[Cu(C4H5NO4)(H2O)2] (solvent: water), square pyramidal, doublet, ligand bound by 1 amine N and 2 carboxyl O; ligand, in any protonation state: L-aspartate by ωB97M-V/SMD//B3LYP-D4 with no outer waters => lowest Wiberg bond order from Cu to the ligand's carboxyl O 0.22, highest Wiberg bond order from Cu to the ligand's carboxyl O 0.25, Wiberg bond order from Cu to the ligand's amine N 0.09, lowest Wiberg bond order from Cu to water 0.15, highest Wiberg bond order from Cu to water 0.16